Within r2SCAN+rVV10, a shorted wurtzite-Al₀.₆₇Sc₀.₃₃N (0001) capacitor with Mo(110) as the lower and W(110) as the upper electrode (8 cation planes thick, ordered alloy with zigzag chains of the rarer cation, bcc Mo and bcc W strained to fit the film, abrupt single-domain model, polarized toward the top interface, planes counted from the interface that the polarization points away from) (remark: not checked against measurements) is found to have a cation–anion polar displacement along the film normal in cation plane 7 of 0.52 Å and a cation–anion polar displacement along the film normal in cation plane 8 of 0.55 Å.

A Ga atom (neighbours O at 1.80, 1.84, 1.87 and 1.90 Å; nearest metal In at 3.04 Å; 4.0 Å from the defect) at an O vacancy with one H 2.3 Å away (charge 0; as H on metal; the missing O was bonded to 2 In and 1 Ga; the metals nearest to the vacant site are Ga at 1.6 Å, In at 1.9 Å, In at 3.3 Å, In at 3.4 Å and Ga at 3.6 Å) in In-Ga-Zn oxide (amorphous, 2:3:1 metal atomic ratio) was studied in r²SCAN (remark: not checked against measurements; a learned potential made the glass; this method's Ga and In couplings were 30 to 70% too small in two measured radicals; the isotropic part lacks core polarization; this form is never the stable one in HSE06), where its ⁶⁹Ga isotropic hyperfine coupling constant equals 45.6 MHz, its ⁶⁹Ga hyperfine tensor principal component with the smallest absolute value equals 43.7 MHz, its intermediate-magnitude principal value of the ⁶⁹Ga hyperfine tensor equals 43.9 MHz and its principal ⁶⁹Ga HFCC (largest in magnitude) equals 49.1 MHz.

outward N diffusion at the (0001) surface of ferromagnetic Co (the most weakly bound atom of an adsorbed layer of 4.2 N atoms/nm² (2 per cell), with the others left on the surface, from its most stable site 2.15 to 4.3 Å deep to that up to 2.15 Å deep) was studied in RPBE on rescaled rev-vdW-DF2 geometries (remark: not checked against measurements), where its overall energy barrier without zero-point correction equals 1.32 eV.

O on N's site in Si2N2O in Cmc21 (net spin 0 μB at charge +1 and 1 μB at charge 0) was studied in r²SCAN (remark: one charge is never the lowest (negative U); one vibration describes it poorly; such values missed their lab check), where its Huang-Rhys parameter for charge state +1, from the relaxed geometry of charge state 0 equals 47, its effective phonon frequency ħΩ for charge state +1 in the +1/0 configuration coordinate diagram equals 59 meV, its effective phonon frequency ħΩ for charge state 0 in the +1/0 configuration coordinate diagram equals 45 meV and its free-to-bound emission linewidth at 0 K (hole capture in charge state 0) equals 0.60 eV.

Within r2SCAN+rVV10//rev-vdW-DF2, the reaction Ni(CH2CHCH2)(Cp)* → Ni(cyclo[CCHCHCHCH])(CH2CHCH2)* + H* on Ni/Si-terminated NiSi(111) precovered with 2.6 H per nm² (1.16 nm² cell) (remark: the same calculation in rev-vdW-DF2 missed its lab check on clean surfaces' barriers; the layer rearranges into a higher form than its reference, and a lower one may exist; any barrier to entering the layer is left out) is found to have a saddle-point energy with respect to the gaseous reactant of -0.38 eV.

A Ga atom (bonded to 4 O at 1.81 to 2.19 Å; 3.0 Å from the defect's centre; 4.3 Å into the β-Ga2O3 from the interface) at an O vacancy (charge +2; 3.1 Å into the β-Ga2O3 from the interface) in a stack of amorphous Al₂O₃ on the (2̄01) surface of β-Ga₂O₃ was studied in PBEsol ΔSCF on HSE06 geometries (remark: atoms' shifts narrowly missed their lab check; one small model of the interface; the glass has partly ordered), where its ΔE_B(Ga 2p) relative to the mean line in defect-free β-Ga₂O₃ equals 0.96 eV, its initial-state part of the Ga 2p shift (relative to the mean line inside the β-Ga2O3 without the defect) equals 1.15 eV and its final-state (screening) part of the Ga 2p shift (relative to the mean line inside the β-Ga2O3 without the defect) equals -0.19 eV.

N on C's site next to Si on C's site in 4H-SiC in P63mc (4H polytype, charge +1, on the C site with 4 Si at 1.89 Å and the C site with 4 Si at 1.88 to 1.90 Å, atom: N with 4 Si at 1.88 to 1.92 Å, part of the defect) was studied in HSE06 ΔSCF on r2SCAN geometries (remark: such values missed their lab check), where its ΔE_B(N 1s) relative to N_C (q = +1) equals -0.05 eV.

the surface reaction CH₃CHCH₂_ads → CH₃CHCH_ads + H_ads on single-crystal Ir(100) was studied in RPBE//rev-vdW-DF2 (remark: not checked against measurements), where its reaction energy E_rxn, non-interacting separate adsorbates equals -0.19 eV.

Within optB88-vdW//rev-vdW-DF2, a MoOBr surface species on tetragonal MoSi₂(110) with Mo and Si in the outermost layer (remark: the same calculation in rev-vdW-DF2 missed its lab check on binding energies) is found to have a harmonic free energy of adsorption at 10 Pa and 200 °C of -3.95 eV, a harmonic free energy of adsorption at 10 Pa and 300 °C of -3.65 eV and a harmonic free energy of adsorption at 10 Pa and 400 °C of -3.35 eV.

the reaction Ru(EtCp)(dmpd)* → Ru(dmpd)* + (EtCp)* on Ru(10-15) precovered with 5.9 CO per nm² (1.69 nm² cell, dmpd: 2,4-dimethylpentadienyl) was studied in RPBE//rev-vdW-DF2 (remark: no saddle was found on the path; the reactant is unbound in this method, so this means little; the top lies below the separated reactants or products), where its proposed-path barrier height above the adsorbed initial state equals -0.10 eV.

Within transition-state theory on PBEsol with r2SCAN+rVV10's prefactor, a single Mo adatom at a close-packed step of Ag(100) (remark: the same calculation in r2SCAN+rVV10 missed its lab check on barriers; the adatom is metastable, as it's lower once it enters or rearranges the surface; the prefactor is assumed, and may be tenfold off) is found to have a per-path rate constant for interlayer exchange down the step at 25 °C of 490000 s⁻¹, a per-path rate constant for interlayer exchange down the step at 100 °C of 1.1e+07 s⁻¹, a per-path rate constant for interlayer exchange down the step at 250 °C of 3.8e+08 s⁻¹ and a per-path rate constant for interlayer exchange down the step at 400 °C of 2.7e+09 s⁻¹.

C on N's site next to Ca on Al's site in wurtzite AlN in P63mc (in its lowest form at each charge) was studied in r²SCAN (remark: its two charges lie on unlike sites or axes; not checked against measurements), where its acceptor ionization energy (0/-1) equals 0.89 eV, its linear pressure coefficient of ε(0/-1) − E_VBM equals 7 meV/GPa and its pressure coefficient of the (0/-1) transition level relative to the conduction band, as depth below the CBM equals 35 meV/GPa.